Calculated properties

Li3PSe2S2 in Fmm2, 1 + 1 superlattice by PET-OMAD-S (machine-learned potential) → Debye temperature from elastic constants 226.0 K
BiSbTe3, isolated sheet, two layers, turned 180°, Te over a deeper Te by PBE+D3(BJ) → computed Eg 0.5 eV
Bi2Te2S, isolated sheet, two layers, parallel, Te over Te by r2SCAN+D3(BJ) → VBM depth below vacuum 5.5 eV
GaS, isolated sheet, two layers, parallel, S over Ga by r2SCAN+D3(BJ) → VBM depth below vacuum 6.2 eV
LaLuO3 in P3m1 by GGA-PBE → heat of formation -3.5 eV atom⁻¹
Cd2Hg2S2TeSe in Pm, 1 + 1 superlattice by PET-MAD-S 1.6 (machine-learned potential) → volume 29 Å^3/atom
VS2, isolated sheet by PBE+D3(BJ) → EA 5.9 eV
PbP in P-3m1 by revTPSS → computed Eg 0.0 eV
Cd2ZnSeSTe in Pmn2_1, 2 + 2 superlattice by Stillinger-Weber (force field) → volume 27 Å^3/atom
Fe4CoNiPt2 in Pmmm, 2 + 2 superlattice by GGA-PBEsol → computed Eg 0.0 eV
Ni2GeSi in P2_1/m by GGA-PBE → heat of formation -0.4 eV atom⁻¹
InScGaAlO6 in R3, 1 + 1 superlattice by GGA-PBEsol → heat of formation -2.5 eV atom⁻¹
HfSn3S8 in R-3m by r²SCAN → heat of formation -0.8 eV atom⁻¹
Li4BaNaSi2 in Pmm2, 1 + 1 superlattice by PET-MAD-S 1.6 (machine-learned potential) → heat of formation -0.2 eV atom⁻¹
NbMo3 in P4/mmm by PET-OMAD-S (machine-learned potential) → bulk modulus B 230 GPa
CaAlIn in Imma, 1 + 1 superlattice by r2SCAN+rVV10 (remark: doubtful: it includes the strain energy of another functional's geometry) → heat of formation -0.4 eV atom⁻¹